Calculated properties

Formula	System	Method	Remark	Result
amorphous InGaZnO_x (In/Ga/Zn molar ratio 1/3/2)	Ga atom (neighbours O at 1.82, 1.84, 1.87 and 1.89 Å; nearest metal Zn at 2.81 Å; 2.32 Å from the defect) at interstitial H (charge +1; as a hydroxyl; nearest metals Ga at 2.3 Å, Zn at 2.4 Å, Zn at 2.4 Å, Ga at 2.7 Å and Zn at 2.7 Å)	HSE06 on r2SCAN geometries	such values missed their lab check; a learned potential made the glass	⁷¹Ga quadrupolar coupling constant C_Q -15.0 MHz; η (EFG) 0.79
Zr(NMe2)4 adsorbed on fluorinated rutile SnO2(110), with 4.7 terminal F and 4.7 bridging F per nm²	coverage 0.78 per nm², intact	r2SCAN+rVV10	a lower structure may have been missed; at best metastable, as a reacted form is lower in r2SCAN+rVV10	change in nonlocal dispersion energy on adsorption -0.83 eV
H interstitial near the nitrided SiO2/4H-SiC interface on the polar faces	in amorphous SiO2, 0.2 Å from interface 2 (nitrided SiO2 on C-face 4H-SiC(000-1)), bonded to 1 N for q = +1 and 1 C for q = -1	HSE06 hybrid DFT	one site in one model; includes a wider rearrangement of the stack; its rebonding leaves an atom further out short of a bond; this method missed its lab check; includes rebonding	mass-weighted structural difference between the equilibrium geometries in charge states +1 and -1 10.8 amu^½ Å
bilayer of WSSe (S-W-Se from the bottom) on WSSe (Se-W-S from the bottom) with its upper layer shifted 5/12 of the cell's long diagonal from AbA AbA stacking	under a vertical pressure of 1 GPa, sites lettered from the bottom, anions in capitals, AbA BcB is at 1/3	r2SCAN+rVV10	not checked against measurements	relative enthalpy ΔH with respect to AbA BcB stacking 11.98 meV per unit cell; vdW gap d_vdW (atomic plane to atomic plane) 3.031 Å; electrostatic potential jump from the vacuum below to the vacuum above -52.8 mV
wet-etch step in which aqueous HF2⁻ and NH4⁺ together break the Hf-O bond of the HfO2 model Hf(OH)3-OHf(OH)3	3 additional explicit water molecules, 1 M pre-associated etchant, alternative to the lowest pathway found, incoming group binds to the metal first	PBE0-D3(BJ)/SMD//B3LYP-D4	this method missed its lab check; the metal has fewer neighbors than in many solids, so may react far more easily than its film; the metal may hold too few waters; ωB97M-V's barriers on metals are below measured ones; forms with a further bridge, which can be much lower, were left out	overall free-energy barrier ΔG‡ (25 °C, largest climb from the reactants or any earlier minimum) 50.9 kJ mol⁻¹
β-Si3N4(10-10) with surface group densities of 4.5 nm⁻² for NH2 and 4.5 nm⁻² for NH	etch step (*N)3Si(NH2) + HCl(g) → (*N)2SiCl(NH2) + *NH (HCl breaking the Si-N back bond), lateral cell size: 1.32 nm²	rev-vdW-DF2//r2SCAN+rVV10	r2SCAN+rVV10 missed its lab check on barriers; a higher saddle may lie on the way; a proton is already shared or passed in the adsorbed state; the saddle covers only a later part of the step	reaction barrier measured from the adsorbed initial state 2.15 eV
diffusion of the pair of substitutional As and a vacancy on Si sites along the (011) twin boundary in C54 TiSi2	with a the shortest axis and c the longest	GGA-PBEsol	not checked against measurements	E_segr vs the same defect in bulk TiSi2 (<0 = bound) -0.61 eV
bare (010) β-Ga2O3	surface Ga atom (bonded to 4 O; 0.7 Å below the adsorbate-free surface's top heavy atom) beside reacted AsH3 (split into AsH2 (on Ga) and H (on O)), surface concentration Γ = 0.73 nm⁻²	HSE06 ΔSCF on r2SCAN+rVV10 geometries	its lab check passed, but had no case like this; the surface is metastable, as it has a lower form; its calibration, in a metal, may not carry over; other products may be lower	BE(Ga 2p3/2) relative to E_vac of the surface prior to adsorption (single-line experimental calibration) 1124.18 eV
amorphous indium hafnium oxide (In:Hf = 5:1 in atomic ratio) with interstitial hydrogen	155-atom cell, configuration 3, Fermi energy at the conduction band edge, ½H2 reference	HISS	a learned potential made the glass; not checked against measurements	formation energy at the most stable site in charge state +1 -0.69 eV; ΔE_f(q = -1) at the lowest-energy site, with q = -1 limited to the hydride 0.24 eV
amorphous indium gallium oxide with an atomic In:Ga ratio of 1:5	O atom (neighbours Ga at 1.78 Å (which has 3 O), In at 2.05 Å (5 O), In at 2.14 Å (6 O); 3.09 Å from the defect) at an O vacancy (charge +1; the missing O was bonded to 3 Ga; nearest metals Ga at 1.9 Å, Ga at 2.0 Å, Ga at 2.4 Å, Ga at 2.9 Å and In at 3.7 Å)	LAK on r2SCAN geometries	a learned potential made the glass; this form is never the stable one in HSE06	s-orbital spin population in the atom's PAW sphere 0.003 electrons; l = 1 projected spin population in the atom's PAW augmentation sphere 0.045 electrons
zinc blende GaN with Mg on 25% of the cation sites and Mo on 8.33% of the cation sites	stress-free, one quasi-random Ga32Mg12Mo4N48 cell	r2SCAN meta-GGA	not checked against measurements	lattice constant a 4.574 Å
SnSe2-supported ZrSSe layer (S-Zr-Se bottom to top) under the AbC AcB → AbC BaC sliding transition	stacking notation starts at the bottom, capitals mark anions, common in-plane lattice imposed on the layers	r2SCAN+rVV10	not checked against measurements	layer–layer binding energy per unit area, AbC BaC stacked 16.31 meV/Å²; energy barrier to interlayer sliding away from AbC BaC stacking 19.63 meV per unit cell; areal energy barrier to sliding, leaving the AbC BaC stacking configuration 1.593 meV/Å²; energy barrier to interlayer sliding away from AbC AcB stacking 8.30 meV per unit cell; peak interlayer shear stress (AbC BaC start) 335 MPa